amorphous In-Zn oxide (In:Zn = 1:1), O atom (bonded to 1 In and 2 Zn; to 2 In and 2 Zn without the defect; 2.90 Å from the defect) at an O vacancy (charge 0; the missing O was bonded to 1 In and 2 Zn; nearest metals In at 1.2 Å, Zn at 1.8 Å, Zn at 1.8 Å, In at 3.4 Å and Zn at 3.5 Å) by LAK on r2SCAN geometries (remark: such values missed their lab check; a learned potential made the glass) => ¹⁷O C_Q 3.25 MHz
hydroxylated monoclinic ZrO2(-111), with 4.5 bridging OH per nm², Cl atom (in Cl3Ti; bonded to Ti, and to Zr of the surface; Cl-Ti 2.36 Å, Cl-surface Zr 2.72 Å) of the adsorbed product of the step O-H* + TiCl4 → O-TiCl3* + HCl, coverage 0.75 per nm² by r2SCAN on r2SCAN+rVV10 geometries (remark: the product may have lower forms) => initial-state Bader charge of Cl (no core hole) -0.67 e, Bader charge on core-ionised Cl, counting the hole's positive charge 0.02 e, core-hole-induced increase in the adsorbate's Bader electron count (overestimates CT) 0.23
low-cristobalite SiO2(101) carrying 4.9 single (Q³) SiOH groups per 100 Å², reaction Mg-O-H* + GaMe3 → Mg-O-GaMe2* + CH4 (next cycle's ligand exchange; following O-H* + MgCp2 → O-Mg(C5H5)* + CpH and then O-Mg(C5H5)* + H2O → O-Mg(OH)* + CpH; the grafted Mg is bonded to two O and one OH of the surface), A_cell = 1.63 nm² by r2SCAN+rVV10 (remark: this method missed its lab check on barriers; a higher saddle may lie on the way; the starting surface has a lower form) => ΔE‡ relative to the adsorbed reactants 1.32 eV, relative energy of the TS (separated reactants = 0) 0.01 eV, reverse barrier from the adsorbed products 1.36 eV
wurtzite ZnO (P63mc), Ag on Zn's site next to N on O's site, charge +3, spin 1/2, about Cs symmetry, nucleus: O with 1 N at 1.23 Å, 1.23 Å from the atom with the most spin by PBEsol on HSE06 geometries => Fermi contact hyperfine coupling a_iso of ¹⁷O -9.36 MHz, anisotropic ¹⁷O hyperfine coupling constant b (A∥ = a + 2b) -44.8 MHz, ¹⁷O quadrupole coupling constant -6.09 MHz, spin density integrated over the atom's Voronoi cell 0.292 electrons
amorphous indium gallium zinc oxide with an atomic ratio of In:Ga:Zn = 5:1:6, O atom (bonded to 3 In; to 2 In and 1 Zn without the defect; 3.91 Å from the defect) at interstitial H (charge +1; as a hydroxyl; nearest metals Zn at 2.4 Å, Zn at 2.4 Å, In at 2.6 Å, Ga at 2.7 Å and In at 2.9 Å) by r2SCAN meta-GGA (remark: not checked against measurements; a learned potential made the glass; without the cell's charged background, about 0.2 eV higher per unit of positive charge; with the core hole its sign may differ) => O 1s binding energy shift in the initial-state approximation, relative to the O mean in the pristine film -0.05 eV, O 1s binding energy shift without final-state effects, relative to the same atom in the absence of the defect 0.29 eV
Zn3MgSe4 (P-43m, no. 215), W_{i}, alloy with an ordered atomic arrangement by r2SCAN with HSE06 band edges (remark: a lower state may be missing; spin-orbit coupling matters here, and is left out; less sure for a partly filled d or f shell; the host's gap may be too narrow) => double donor level (2+/+) above E_v 1.61 eV, double donor level (2+/+) below E_c 1.03 eV
substitutional Al on the Si site near the interface of SiO2 on the polar faces of Al0.25Ga0.75N, amorphous SiO2 on Al0.25Ga0.75N(000-1) (N face), interface no. 2, 1.9 Å from the interface into the SiO2, nearest neighbours 1 N + 3 O by TASK (remark: one site in one model; includes a wider rearrangement of the stack; involves a charge at which the stack's own anions bond to each other; the same calculation in HSE06 missed its lab check) => effective Hubbard correlation energy U of the defect at charge 0 0.83 eV
C (Fd-3m), W on C's site, net spin 1 μB at charge +1 and 2 μB at charge 0 by HSE06 hybrid DFT (remark: such values missed their lab check) => emission linewidth at 0 K for electron capture by the +1 charge state 0.20 eV, luminescence band width at 0 K for capture of a hole by the defect with charge 0 0.16 eV
Be/O co-substituted wurtzite Al0.75Sc0.25N (8.33% of cation sites Be, 8.33% of anion sites O), stress-free, one Al32Sc12Be4N44O4 SQS, homogeneous ferroelectric reversal along the path through the layered-hexagonal nonpolar reference by r2SCAN+rVV10 => mean anion shift relative to the cation sublattice 1.095 Å, mean effective charge of an anion over its switching displacement -2.89 e
(Sr, Ta)-codoped t-Hf0.5Zr0.5O2 (P42/nmc) with dopants on 6.25% and 12.5% of cation sites, respectively, fully relaxed, single Hf13Zr13Ta4Sr2O64 SQS by HSE06 hybrid DFT (remark: the same calculation in r2SCAN+rVV10 missed its lab check; the tetragonal cell is distorted, and is tetragonal only on average) => ⟨ε^S⟩, static relative permittivity 31.1, smallest principal component of the clamped static dielectric tensor 25.9, intermediate principal value of the clamped static dielectric tensor 30.9, highest principal component of the static clamped-strain permittivity 36.6
cubic SrTiO3 (Pm-3m), Ce on Ti's site by DD-RSH-CAM (remark: a further charge may be stable; not checked against measurements) => only stable charge state 0.00 e
gaseous EtCOMe, name: 2-butanone by G0W0@ωB97X-D3(BJ)//ωB97X-D3(BJ) (remark: not checked against measurements) => negative of the energy of occupied level 10 relative to vacuum, counted from the highest, degenerate levels grouped 21.3 eV, negative of the energy of occupied level 11 relative to vacuum, counted from the highest, degenerate levels grouped 23.9 eV, negative of the energy of occupied level 12 relative to vacuum, counted from the highest, degenerate levels grouped 25.2 eV, negative of the energy of occupied level 13 relative to vacuum, counted from the highest, degenerate levels grouped 32.0 eV
single Mg adatom on clean GaN(10-10) by r2SCAN+rVV10 (remark: a lower site may have been missed; the adatom is metastable, as it's lower once it enters or rearranges the surface) => d_min(adatom–N) at the lowest-energy adsorption site 2.02 Å, height above the topmost atom of the clean surface at the most stable adsorption site 1.68 Å, Bader charge q in the most favorable site 1.14 e, Hirshfeld spin moment (absolute value) of the adsorbed atom at its global-minimum adsorption site 0.00 Bohr magnetons
the aqueous cleavage of the Si-O bond of Si(OSiH3)2F-OSiH3 (a cluster model of SiO2) by acid hydrolysis with H3O⁺, 3 further explicit waters, etchant at 1 mol/L, an alternative to the lowest path found, associative path by DLPNO-CCSD(T)/CBS//B3LYP-D4 plus ωB97M-V/SMD solvation (remark: this method missed its lab check; probably too high, as the hydronium must stay beside the bond) => effective activation Gibbs energy at 25 °C (maximum rise above the lowest preceding minimum, reactants included) 103.6 kJ/mol
aqueous Si-F bond hydrolysis in the halogen-etched Si model cluster Si(SiH3)3-F, microsolvated by 6 additional waters, in pure water, associative channel by ωB97M-V/SMD//B3LYP-D4 (remark: this method missed its lab check; no saddle was found, so a constrained structure stands in for it) => ΔG of TS2 vs. separated reactants (Si–F cleavage, 25 °C) 57.2 kJ/mol
step CH3OH* → CH3O* + H* on hfac-precovered Ir(111) (1.9 hfac/nm²), 1.61 nm² cell, hfac: hexafluoroacetylacetonate by harmonic transition-state theory on RPBE//rev-vdW-DF2 (remark: the barrier may be too high, as the path starts above the reactants' lowest state; any barrier to entering the layer is left out) => log10(reaction probability per collision from the gas) at 300 °C, site blocking by the layer ignored -16.1